Simulation summary

Ni2C [P-62m, no. 189], in the unit cell of Ni2B; DFT (PBEsol); density of states within about 0.2 eV of the Fermi level 0.422 states/eV per atom
CaAu2In [P4/mmm, no. 123]; DFT-LDA; volume 20 Å³ per atom
Ta2Cu3IrAl2 [P4mm, no. 99], in the unit cell of Ta2Ru3IrAl2; HSE06 hybrid DFT; theoretical band gap 0.0 eV
AlSeCl7 [P1, no. 1], P = 6 GPa; mBJ; theoretical band gap 3.5 eV